Calculated properties

Within r²SCAN on r²SCAN+rVV10 geometries, a surface Si atom (bonded to 4 Ni and Si, and to N of the adsorbate; level with the adsorbate-free surface's top heavy atom) beside intact adsorbed SiH2(NMe2)2 on bare NiSi (010) substrate (Pnma axes, b < a, c) (adsorbate coverage of 0.89 per nm²) (remark: the thin slab distorts; the surface is metastable, as it has a lower form) is found to have an atoms-in-molecules (AIM) charge on Si in the ground state of 0.80 e and a final-state Bader charge of Si, including the core-hole charge of 0.04 e.
The Si interstitial in tetragonal Mo2N [I41/amd] was studied in r2SCAN, where its net Bader charge of silicon equals -0.12 e, its magnetic moment on the Si atom equals 0.0 μ_B, its trace of the relaxation volume tensor equals 17.5 Å3, its shortest Si-Mo interatomic distance equals 2.26 Å and its shortest Si-N interatomic distance equals 2.86 Å.
Within r²SCAN on r²SCAN+rVV10 geometries, a surface Si atom (bonded to 3 Si, and to Cl of the adsorbate; 0.5 Å below the adsorbate-free surface's top heavy atom; one of 2 alike) beside intact adsorbed InCl3 on p(2×2) asymmetric-dimer reconstruction of clean Si(100) (adsorbate coverage of 0.85 per nm²) (remark: partly dissociated, with a bond stretched by over 18%; at best metastable, as a reacted form is lower) is found to have an atoms-in-molecules (AIM) charge on Si in the ground state of 0.31 e and a final-state Bader charge of Si, including the core-hole charge of -0.68 e.
Within r²SCAN on r²SCAN+rVV10 geometries, a Si atom (bonded to 3 H and Si) of intact adsorbed Si2H6 on bare TiN(100) (coverage 0.86 per nm²) is found to have an atoms-in-molecules (AIM) charge on Si in the ground state of 1.82 e, a final-state Bader charge of Si, including the core-hole charge of 0.73 e and a ΔN_Bader of the adsorbate (core-hole state minus ground state, overestimates charge transfer) of 0.66.
A Si atom (in H2ISi; bonded to 2 H and I, and to O of the surface) of the adsorbed product of the step O-H* + SiH2I2 → O-SiH2I* + HI on amorphous SiO2 with 4.1 OH per nm² (coverage 0.69 per nm²) was studied in r²SCAN on r²SCAN+rVV10 geometries (remark: one small patch, and a learned potential made the glass; the surface is metastable, as it has a lower form; the product may have lower forms), where its atoms-in-molecules (AIM) charge on Si in the ground state equals 2.69 e, its final-state Bader charge of Si, including the core-hole charge equals 1.85 e and its ΔN_Bader of the adsorbate (core-hole state minus ground state, overestimates charge transfer) equals 0.23.
Within r2SCAN, a substitutional Zn impurity at the Si site in beta-Si3N4 (charge -2, atom: Si with 4 N at 1.65 to 1.75 Å, 2.9 Å from the defect) is found to have a QTAIM atomic charge of Si in the ground state of 3.11 e and a Si Bader charge variation ΔQ with respect to the perfect lattice of 0.00 e.
Within r2SCAN, Si diffusing interstitially in hexagonal TaN [P-6m2] is found to have a Q_B(Si, TS) from Bader charge analysis of 1.22 e, a transition-state silicon magnetic moment of 0.0 μ_B, a relaxation volume at the saddle point of 19.5 Å3 and a closest Si-N contact in the saddle-point configuration of 1.58 Å.
A Si atom (bonded to 3 Ru of the surface) of reacted SiH2I2 (split into Si (on Ru), 2 × H (on Ru) and 2 × I (on Ru)) on clean Ru(0001) (adsorbate coverage of 0.99 per nm²) was studied in r²SCAN on r²SCAN+rVV10 geometries (remark: other products may be lower), where its atoms-in-molecules (AIM) charge on Si in the ground state equals 0.60 e, its final-state Bader charge of Si, including the core-hole charge equals -0.11 e and its ΔN_Bader of the adsorbate (core-hole state minus ground state, overestimates charge transfer) equals 1.69.
an extra Si atom in amorphous Ta4N5 (relaxed from the largest voids, mean over sites) was studied in r2SCAN (remark: a learned potential made the glass), where its net atomic charge of Si from Bader analysis, saddle point of the easiest hop equals 1.14 e, its atoms-in-molecules (AIM) volume of Si at the saddle of the easiest diffusion jump equals 12.3 Å3, its μ(Si) at the saddle point, lowest-barrier hop equals 0.0 μ_B and its d_min(Si–X), X = any atom, at the lowest-energy-barrier saddle point equals 1.76 Å.
Within r²SCAN on r²SCAN+rVV10 geometries, a surface Si atom (bonded to 3 Co and 3 Si, and to O of the adsorbate; 0.1 Å below the adsorbate-free surface's top heavy atom) beside intact adsorbed MeOH on bare CoSi2(111) slab whose topmost trilayer is Si–Co–Si (adsorbate coverage of 0.91 per nm²) is found to have an atoms-in-molecules (AIM) charge on Si in the ground state of 0.86 e and a final-state Bader charge of Si, including the core-hole charge of 0.01 e.
Within r²SCAN on r²SCAN+rVV10 geometries, a Si atom (in Cl5Si2; bonded to 2 Cl and Si, and to 3 O of the surface) of the adsorbed product of the step O-H* + Si2Cl6 → O-Si(SiCl3)Cl2* + HCl (SiCl3 = trichlorosilyl) on hydroxylated α-Al2O3 (0001) facet with bridge-bonded OH at a surface concentration of 15.3/nm² (adsorbate coverage of 0.73 per nm²) (remark: the product may have lower forms) is found to have an atoms-in-molecules (AIM) charge on Si in the ground state of 2.72 e, a final-state Bader charge of Si, including the core-hole charge of 1.90 e and a ΔN_Bader of the adsorbate (core-hole state minus ground state, overestimates charge transfer) of 0.47.
interstitially incorporated Si in amorphous TiSi (seeded in the largest open-volume sites and relaxed, site-averaged) was studied in r2SCAN (remark: a learned potential made the glass), where its Bader charge of Si at its equilibrium site equals -0.89 e, its Bader volume of Si at its equilibrium site equals 17.2 Å3, its local moment on the Si atom at its resting site equals 0.0 μ_B and its nearest-neighbor distance of Si in the relaxed structure equals 2.30 Å.